Calculated properties

PBEsol predicts that the Li_i^× defect in BaScIrO6 in No. 149 (27-atom supercell, referenced to the pure elements) (remark: doubtful) has a defect formation enthalpy ΔHf of -3.10 eV.

PBEsol predicts that InAlSbAs in No. 156 has a calculated ε(lowest unoccupied) − ε(highest occupied) of 0.000 eV.

vdW-DF-C09 predicts that As substituting for Te (site 3 of 5) in W4Se3Te5 in P3m1 (1 in 15) (remark: doubtful) has a total spin moment per cell of 0.246 Bohr magnetons and a largest local spin magnetic moment μ_spin of 0.050 Bohr magnetons.

r²SCAN gives Cd3Zn3S4Se2(100) surface in No. 5 (6.0 Å thick film) an E_vac − E_CBM of 3.71 eV.

vdW-DF2 gives the Sc_Al^× defect in Mg3Sc4Al in No. 123 (32-atom supercell, referenced to the pure elements) a defect formation enthalpy ΔHf of 1.41 eV.

BEEF-vdW gives Sr3In4Ge2(010) surface in No. 12 (4.6 Å thick film) (remark: doubtful: it includes the strain energy of another functional's geometry) an E_surf of 0.63 J/m^2.

r²SCAN+SOC gives the Co_Ru defect (next to 8 Al, 2 Ni and 4 Ru) in Ru5Ni2Al7 in No. 123 (dopant: Co, 20%) a N(E) within ~0.4 eV of EF of 0.524 states/eV per atom, a total spin moment per cell of 0.435 Bohr magnetons, a largest local spin magnetic moment μ_spin of 0.673 Bohr magnetons and a maximum absolute local orbital moment of 0.021 Bohr magnetons.

rMS-RPBEl predicts that the V_In^× defect (site 1 of 5) in In5AlAs3Sb3 in No. 6 (24-atom supercell, referenced to the pure elements) (remark: doubtful: it includes the strain energy of another functional's geometry) has a defect formation enthalpy ΔHf of 2.37 eV.